Simulation summary

GaN/a-Ga0.6Si0.4O1.46N0.16 interface
functional: r²SCAN with hybrid band edges
remark: a learned potential made the glass
VBM of GaN relative to Ga0.6Si0.4O1.46N0.16: 0.901 eV

orthorhombic CsS (011) on tetragonal SrHBr (001)
functional: r²SCAN+rVV10
work of separation (WoS): 0.15 J/m^2
shortest film–substrate distance: 3.72 angstrom
potential step due to the interface dipole: -0.08 eV

D022 NbGa3 (112) on bcc Ta (100)
functional: r²SCAN+rVV10
work of separation (WoS): 3.59 J/m^2
shortest film–substrate distance: 2.65 angstrom
contact potential difference: 0.49 eV

Si (110) with an α-FeSi2 overlayer, with interfacial As
functional: r²SCAN with HSE06 band edges
remark: this method failed its lab check
φBn: 0.20 eV
φBp: 0.92 eV

vertical MoS2/Mo0.25W0.75S2 heterostructure of monolayers
functional: HSE06 with r²SCAN's spin-orbit shift
calculated band gap Eg of Mo0.25W0.75S2: 2.048 eV
calculated band gap Eg of MoS2: 2.074 eV

GaN (0001) with a CuZn overlayer
functional: r²SCAN with HSE06 band edges
remark: this method failed its lab check
φBn: 1.20 eV
φBp: 1.95 eV

chlorine interstitial at the PtSi(001)/Si(001) interface, areal density 0.84 × 10¹⁴ cm⁻²
functional: HSE06 hybrid DFT
remark: another sort of site lies lower; an idealized interface; the same calculation in r2SCAN failed its lab check
barrier height for electrons (ΦB,n): 0.89 eV
SBH for holes: 0.26 eV

TaN (10-10) [P-6m2] on cubic PbS (100)
functional: r²SCAN+rVV10
shortest film–substrate distance: 3.09 angstrom
potential step due to the interface dipole: 1.06 eV

hexagonal LaCu2 (10-11) on tetragonal Sn (100)
functional: r²SCAN+rVV10
work of separation (WoS): 1.95 J/m^2
shortest film–substrate distance: 2.59 angstrom
contact potential difference: -0.92 eV

rhombohedral CaCN2 (01-12) on rhombohedral RbHoS2 (0001)
functional: r²SCAN+rVV10
work of separation (WoS): 0.18 J/m^2
shortest film–substrate distance: 3.30 angstrom
potential step due to the interface dipole: 0.39 eV

LaGe on CdTe(110)
functional: r²SCAN with HSE06 band edges
remark: this method failed its lab check
φBn: -0.19 eV
φBp: 1.43 eV

ZrRu on GaP(001)
functional: r2SCAN meta-GGA
interfacial energy: 0.33 J/m^2

GaN (000-1) with an Au overlayer
functional: r²SCAN with HSE06 band edges
remark: this method failed its lab check
φBn: 0.69 eV
φBp: 2.46 eV
experimental value: Au on GaN: Schottky barrier for electrons 0.84 eV (n-type, I-V); Au on GaN (α): Schottky barrier for holes 0.57 eV (p-type)

hexagonal Zr (10-11) on perovskite LaLuO3 (100)
functional: r²SCAN+rVV10
remark: this method failed a lab check: work of separation
work of separation (WoS): 1.99 J/m^2

film of Cu (111) on TiSi-terminated Ti5Si3 (10−11) (Mn5Si3 type)
functional: r²SCAN+rVV10
interfacial cleavage energy: 2.94 J/m^2
work of adhesion (lesser of the work of separation and twice the metal surface energy): 2.94 J/m^2
contact angle: 54 °
interface distance d_int: 1.70 angstrom

CdS (0001) with an AuZn overlayer
functional: r2SCAN meta-GGA
interfacial energy: 0.20 J/m^2